With MACE-MPA-0 (machine-learned potential), we obtain for BeZnSe2 (Cc) a formation energy from the elements of -0.74 eV per atom. With SCAN+rVV10, we obtain for MnCrB8 (P2/m) a formation energy from the elements of -0.24 eV per atom. With DFT (PBEsol), we obtain for Ba3Ti2O7 (Imm2) a formation energy from the elements of -3.15 eV per atom. With RPA@r²SCAN, we obtain for In2AlAs2Sb (P-3m1) a formation energy from the elements of -0.13 eV per atom.